Calculated properties

Task: estimate the LAK result for the (010) surface of α-PbF2 [Pnma] (3.9 Å film).
Answer: ionization potential 7.11 eV

Q: What does DFT (PBEsol) give for a (110)-oriented surface of rock-salt barium sulfide (6.7-Å-thick slab)?
A: The ionization potential is 3.50 eV.
Experimentally, BaS (cubic, Fm-3m) has an ionisation energy of 4.9 eV (298 K, photoelectric threshold).

Task: estimate the rev-vdW-DF2 result for a 2D slab of Sn2Ge2Se3Te [Pm] (1 ML) (remark: doubtful).
Answer: ionization potential 4.42 eV

Q: What does PBEsol+D3 give for a 2D slab of ordered InSe0.5S0.5 [P-3m1] (2-layer stack)?
A: The ionization potential is 5.98 eV.

Q: What does HSE06@PBE give for a 2D slab of ordered GeS0.25Se0.75 [Pmc2_1] (1 ML)?
A: The ionization potential is 4.76 eV.

Q: What does HSE06@PBE give for a (110)-oriented surface of ordered Cs0.5Rb0.5Cl [P4/mmm] (10.1-Å-thick slab)?
A: The ionization potential is 6.77 eV.

Q: What does HSE06 hybrid DFT give for a 2D slab of In3GaSe3S (remark: doubtful)?
A: The ionization potential is 6.59 eV.

Q: What does DFT (PBE) give for a (010)-oriented surface of orthorhombic magnesium germanium nitride [Pna2_1] (13.3-Å-thick slab)?
A: The ionization potential is 5.48 eV.

Task: estimate the DFT (PBE) result for the (001) surface of ZrGeO4 [I41/a] (7.9 Å film).
Answer: ionization potential 7.48 eV

Task: estimate the DFT (PBEsol) result for a (110)-oriented surface of α-HAlO2 (6.9-Å-thick slab).
Answer: ionization potential 5.97 eV

Task: estimate the DFT (PBE) result for the (11-20) surface of Na3ClI2 [P-3m1] (4.4 Å film).
Answer: ionization potential 5.96 eV

Task: estimate the DFT (PBEsol) result for a (100)-oriented surface of Ag2AlGaAs2I2 [C2] (9.2-Å-thick slab).
Answer: ionization potential 4.88 eV

Q: What does DFT-LDA give for the (100) surface of KNa2AsO4 [I-42m] (5.7 Å film)?
A: The ionization potential is 5.90 eV.

Task: estimate the HSE06@PBE result for the (11-20) surface of CuPt-ordered GaAlAs2 [R3m] (6.0 Å film).
Answer: ionization potential 5.59 eV

Q: What does r2SCAN0 give for a sheet of ZnWO4 [C2/c] (3 layers)?
A: The ionization potential is 9.34 eV.

Q: What does DFT (PBEsol) give for a (001)-oriented surface of anhydrite (calcium sulfate) (10.5-Å-thick slab)?
A: The ionization potential is 7.16 eV.